DFT results

According to r²SCAN, substitutional Bi on the Ta site in amorphous TaC (average over sites) (remark: not checked against measurements; a learned potential made the glass; some hops don't start from their lowest state; some hops differ from the host atom's; sites were chosen for an easy hop of the host's atom) has a binding energy to a neighbouring Ta vacancy (positive if they attract) of 0.93 eV.